Formula; Symmetry; Case; Method; Result
Cs2RbAsF6; Fm-3m; uniaxial [110] strain of -0.8%; mBEEF; "E_strain 0.166 meV per atom; longitudinal stress in uniaxial tension (+) or compression (−) -0.232 GPa"
kesterite-type Cu2ZnGeS4; -; +2% isotropic strain within the (100) plane; r2SCAN+rVV10; "E_strain 4.493 meV per atom; mean in-plane stress σ_∥ (positive = tensile) 1.946 GPa"
ordered Sr0.5Ca0.5YAu2Zn2; C2/m; +2.4% isotropic strain within the (001) plane; HISS; "E_strain 7.708 meV per atom; mean in-plane stress σ_∥ (positive = tensile) 2.161 GPa"
3R-MoS2; R3m; +1% uniaxial strain along [1-100]; LDA+SOC; "E_strain 1.155 meV per atom; longitudinal stress in uniaxial tension (+) or compression (−) 2.179 GPa"
InGaTe; P3m1; uniaxial [0001] strain of -1%; PET-OMAD-S (machine-learned potential); "E_strain 0.080 meV per atom; longitudinal stress in uniaxial tension (+) or compression (−) -0.134 GPa"
Mg2HgZn2Te5; R3m; +4.5% shear strain between [0001] and [11-20]; DFT (LDA); "E_strain 2.176 meV per atom; stress in shear 0.497 GPa"
rutile SnO2; P42/mnm; +3.6% biaxial strain in the (110) plane; rigid-ion Morse (force field); "E_strain 44.75 meV per atom; mean in-plane stress σ_∥ (positive = tensile) 15.43 GPa"
ZrSe3; P21/m; (001) in-plane biaxial strain of +3%, no out-of-plane cell relaxation; r2SCAN+D3(BJ); "E_strain 16.68 meV per atom; mean in-plane stress σ_∥ (positive = tensile) 3.474 GPa"
ordered Ga0.25Al0.75N; P-4m2; -3.6% isotropic strain within the (001) plane; DFT-PBEsol; "E_strain 25.75 meV per atom; mean in-plane stress σ_∥ (positive = tensile) -11.22 GPa"
CaF2; Fm-3m; +3.38% shear strain between [001] and [110]; DFT-r2SCAN; "E_strain 1.684 meV per atom; stress in shear 1.187 GPa"
ordered Sn0.25Si0.25Ge0.5; P3m1; +2% isotropic strain within the (0001) plane; DFT-r2SCAN; "E_strain 9.085 meV per atom; mean in-plane stress σ_∥ (positive = tensile) 2.942 GPa"
ZnBiI; Cmcm; uniaxial [001] strain of -0.8%; r2SCAN+D3(BJ); "E_strain 0.289 meV per atom; longitudinal stress in uniaxial tension (+) or compression (−) -0.324 GPa"